Calculated properties

r2SCAN+rVV10 predicts that GaSe (P63/mmc) (started as NiAs type) has a DOS near EF (about ±0.2 eV) of 0.275 states/eV per atom and a Fermi velocity averaged over the Fermi surface of 8.458 10⁵ m/s. PBEsol gives LiAg4Br5 (I4/m, #87) an effective mass of electrons of 0.22 m_e.